We ran harmonic transition-state theory on optB88-vdW//rev-vdW-DF2 on the surface step Ru(CH<sub>3</sub>)Cl(CO)<sub>3</sub>* + H* → RuCl(CO)<sub>3</sub>* + CH<sub>4</sub>* on the (0001) face of ruthenium (remark: the same calculation in rev-vdW-DF2 missed its lab check on barriers; a much lower path may exist) and found that its log10 of the forward rate constant in s⁻¹ (200 °C, per site at unit coverages) is -0.3, its log10 of the forward rate constant in s⁻¹ (300 °C, per site at unit coverages) is 2.1, its log10 of the forward rate constant in s⁻¹ (400 °C, per site at unit coverages) is 3.8 and its log10 of the backward rate constant in s⁻¹ (300 °C, per site at unit coverages) is -3.0.